Calculated properties

| formula | system | theory | remark | result |
|---|---|---|---|---|
| (101) surface of α-cristobalite SiO2 with 4.9 Q³ silanols/nm² | band of the skeletal bend at CH bonded to two C and Hf (the lower in wavenumber of 2 such; 2 modes per cell) at the reacting site after the step O-Hf(C5H5)(NMe2)2* → O-HfH(C5H5)(NMe2)* + MeN=CH2 (earlier: HfCp(NMe2)3 binds at O-H and loses NMe2 as HNMe2), cell area 1.6 nm² | rev-vdW-DF2 | not checked against measurements; the product may have lower forms | IR intensity per cell with the field normal to the surface 0.3 km/mol |
| cleavage of free CCl2BrI⁺ into CCl2Br and I with the charge retained on the I fragment | - | ωB97M-V//ωB97X-D3(BJ) | not checked against measurements; the ion is at best metastable | E_diss at 0 K 2.31 eV |
| bromine-modified amorphous HfO2 in which 0.8 out of 6.7 OH per nm² have been substituted by Br | reaction OH(surface) + HBr(g) → Br(surface) + H2O(g), 1.20 nm² surface cell | HSE06//r2SCAN+rVV10 | not checked against measurements; one patch of a glass that a learned potential made | mean reaction energy between zero coverage and this coverage -0.76 eV |
| N dangling bond (backed by two Si) with added H near the interface of SiO2 on Si3N4 | 6.6 Å deep in a-Si3N4, measured from interface 2 | HISS | one site in one model; a lower structure may be missing; not checked against measurements | hydrogen binding energy (positive when bound, relative to the free atom) for a charge-conserving reaction at q = +1 3.82 eV; hydrogen binding energy (positive when bound, relative to the free atom) for a charge-conserving reaction at q = 0 4.87 eV; E_bind of H (isolated-atom reference, positive = stable against loss of the atom), EF at the amorphous Si3N4 VBM 4.12 eV; Eb(H) at EF = midgap of a-Si3N4 (vs. free H atom, Eb > 0 means bound) 4.22 eV; H binding energy with EF at the conduction band edge of a-Si3N4 (free-atom reference, positive = bound) 1.58 eV |
| reaction cyclo[CH(Si)CHCHCHCH]* → (Cp)* + Si* on Sc/Si-terminated ScSi(010) (axes c < a < b) | - | harmonic transition-state theory on RPBE//rev-vdW-DF2 | the program warned about an electronic state; the saddle has no imaginary mode on a rigid slab | log10 of the backward rate constant in site⁻¹ s⁻¹ at 300 °C and unit coverages -3.5 |
| F-terminated Si(100)-(2×1) (one F per dimer atom) | etch step (*Si)2(*SiF)Si• + CH3Cl(g) → (*Si)2(*SiF)SiCl + CH3(g) (the dangling bond taking Cl from CH3Cl), 1.18 nm² surface cell | transition-state theory on HSE06-D3(BJ)//r2SCAN+rVV10 | this method missed its lab check on barriers; semilocal DFT tends to lower or remove radicals' barriers | base-10 logarithm of the reaction rate in s⁻¹ per unoccupied site, starting from the gaseous reactant at 1 Torr and 25 °C 1.9; base-10 logarithm of the reaction rate in s⁻¹ per unoccupied site, starting from the gaseous reactant at 1 Torr and 250 °C 2.6; base-10 logarithm of the reaction rate in s⁻¹ per unoccupied site, starting from the gaseous reactant at 1 Torr and 600 °C 3.2; log₁₀[k(25 °C)/s⁻¹] for reaction from the adsorbed complex 6.2; log₁₀[k(250 °C)/s⁻¹] for reaction from the adsorbed complex 9.1; log₁₀[k(600 °C)/s⁻¹] for reaction from the adsorbed complex 10.7 |
| a-In–Ga–Zn–O with cation ratio In:Ga:Zn = 3:1:1 | O atom (bonded to 4 In; 2.66 Å from the defect) at an O vacancy holding one H (charge -1; as H on metal; the missing O was bonded to 3 In; nearest metals In at 1.8 Å, In at 2.0 Å, In at 2.5 Å, Zn at 2.6 Å and In at 3.6 Å) | r2SCAN | such values missed their lab check; a learned potential made the glass; metals trap two of the electrons, and in HSE06 such forms are almost never as stable as charge +1 | ¹⁷O quadrupolar coupling constant C_Q -2.06 MHz; EFG tensor asymmetry 0.77 |
| amorphous In-Zn oxide (In:Zn = 5:1) | metal with a share of the trapped electrons at interstitial H (charge -1; with two electrons trapped on metals) | LAK ΔSCF on r2SCAN geometries | not checked against measurements; a learned potential made the glass; without the cell's charged background, about 0.2 eV higher per unit of positive charge; most sites may ionize in a larger cell; most sites include a lasting rearrangement of the glass; most sites are probably less stable than at charge +1 | mean shift in In 3d core-electron binding energy (ΔCEBE) across 13 sites where the atom is indium, measured from that element's average in the defect-free film -0.41 eV; min. ΔBE(In 3d) (13 In sites, vs. mean In BE of the defect-free film) -0.77 eV; shift in In 3d core-electron binding energy (ΔCEBE) from the In average of the film without defects, maximum of 13 indium sites -0.11 eV; In 3d BE shift vs. the defect-free film's In mean (average of the 4 sites with 3 O as bonded neighbors) -0.32 eV; In 3d BE shift vs. the defect-free film's In mean (average of the 3 sites with 4 O as bonded neighbors) -0.55 eV; In 3d BE shift vs. the defect-free film's In mean (average of the 6 sites with 5 O as bonded neighbors) -0.39 eV |
| RhBr2⁻ + Br dissociation channel of electron attachment to an isolated RhBr3 molecule | - | PBE0-D3(BJ)//ωB97X-D3(BJ) | not checked against measurements; a ground state's spin is unsure | thermodynamic threshold (T = 0 K) -1.59 eV |
| H adsorbed on free-standing single-layer h-BN | - | r2SCAN+rVV10 | the conduction band edge is a weakly bound state; such values missed their lab check | (+/0) CTL below the CBM 3.23 eV; (0/-) CTL below the CBM 2.82 eV |
| θ-CuAl2(110)/C (8.2 nm⁻²)/θ-CuAl2(110) junction with Al termination below and Al2 termination above | listed in order from bottom to top, close-packed rows aligned in plane | RPBE | the same calculation in r2SCAN missed its lab check; an idealized interface; the parted faces rebuild; a lower structure may exist | smallest work of separation among the possible fracture planes 1.62 J/m2 |
| amorphous InGaZnO4 (cooled at 3 K/ps) | Ga atom (with a share of the trapped electrons; neighbours O at 1.84, 1.86 and 1.92 Å; nearest metal In at 2.63 Å; 1.71 Å from the defect) at an O vacancy holding one H (charge -1; as H on metal; the missing O was bonded to 2 In, 1 Ga and 1 Zn; nearest metals Zn at 1.7 Å, Ga at 1.7 Å, In at 2.0 Å, In at 2.3 Å and Zn at 3.2 Å) | LAK on r2SCAN geometries | such values missed their lab check; a learned potential made the glass; it may ionize in a larger cell; metals trap two of the electrons, and in HSE06 such forms are almost never as stable as charge +1 | quadrupole interaction constant C_Q of the ⁷¹Ga nucleus 14.6 MHz; EFG tensor asymmetry 0.48 |